Simulation summary

Within harmonic transition-state theory on rev-vdW-DF2, the reaction Ru(PhEt)(chd)* → Ru(chd)* + PhEt* on Ru(10-15) precovered with 1.2 PhEt per nm² (1.69 nm² cell, PhEt: ethylbenzene, chd: 1,3-cyclohexadiene) (remark: this method missed its lab check on clean surfaces' barriers; the saddle has no imaginary mode on a rigid slab; may be too fast, as any rise to the separated fragments isn't counted) is found to have a log10 of the reaction probability per collision from the gas (300 °C, if the layer doesn't block it) of 0.0.
The band of the Si-O stretch of OH bonded to Si (mixed with the bend of OH bonded to Si; motion of the slab's own bonds; the lower in wavenumber of 2 such; one mode per cell) at the reacting site after the step Hf-O-H* + SiMe3(NMe2) → Hf-O-SiMe3* + HNMe2 (earlier: HfCl4 binds at O-H and loses Cl as HCl, then H2O replaces the grafted group's Cl with OH, releasing HCl (three times)) on low-cristobalite SiO2(101) (single-silanol coverage: 4.9 nm⁻²) (1.6 nm² per periodic cell) was studied in rev-vdW-DF2 (remark: another conformer than in r2SCAN+rVV10; the product may have lower forms), where its mean length of the stretching bonds equals 1.644 Å.
A C atom (bonded to H and 2 C, and to Ta of the surface; one of 2 alike) of intact adsorbed HfCp(NMe2)3 on clean Ta(110) surface (at a coverage of 0.81/nm²) was studied in RPBE ΔSCF on r2SCAN+rVV10 geometries (remark: not checked against measurements; partly dissociated, with a bond stretched by over 18%), where its core-level C 1s binding-energy shift (relative to C bonded to H, 2 C and Hf in gaseous HfCp(NMe2)3, after adding the adsorbate-free surface's work function) equals -0.54 eV.
Within r2SCAN ΔSCF on r2SCAN+rVV10 geometries, a C atom (bonded to O and Mo, and to Pd of the surface; one of 2 alike) of intact adsorbed Mo(CO)6 on clean Pd(111) surface (at a coverage of 0.95/nm²) (remark: its lab check passed, but had no case like this; at best metastable, as a reacted form is lower) is found to have a core-level C 1s binding energy (from the Fermi level, calibrated to one measured line) of 285.70 eV.